DFT results

crystal & symmetry & case & method & result \\
\hline
SnReSe₄ & P-3m1 & external pressure of 0.5 GPa & rev-vdW-DF2 & ΔV/V0 -1.314 % \\
Cd4SeTe3 & Cm & +1.2% biaxial strain in the (100) plane & PW91 & computed band gap 0.44 eV \\
Al3BP4 & R3m & - & SCAN & hole effective mass (harmonic mean over directions) 0.362 mₑ \\
In3GaSe4 & - & sheet, +4% biaxial strain in its plane & GLLB-SC & electron band mass 0.18 mₑ \\
ZrCo3B2 & P6/mmm & on the lattice of GdCo3B2 & AM05 & density of states within about 0.2 eV of the Fermi energy 0.563 states/eV per atom; largest on-site spin moment 0.000 Bohr magnetons \\
Si₅C₃Ge₂ & I-4m2 & uniaxial ε_[001] = +3.6%, ε⊥ = 0 & PBEsol & average distance from each atom to its closest neighbor 2.035 angstrom; minimum distance from C to its nearest neighbors 1.945 angstrom; longest C–neighbour distance in the first coordination sphere 1.967 angstrom \\
Ge₂SiC & R3m & - & LDA & density of states within about 0.2 eV of the Fermi energy 0.278 states/eV per atom; average vF 8.299 10⁵ m/s \\
TiTaFe₂ & Fm-3m & - & PBEsol & density of states within about 0.2 eV of the Fermi energy 0.782 states/eV per atom; average vF 3.499 10⁵ m/s; near-EF spin polarization 63.10 %; Hill shear modulus 79.46 GPa; VRH-averaged elastic modulus E 213.2 GPa; single-crystal elastic constant C11 341.9 GPa \\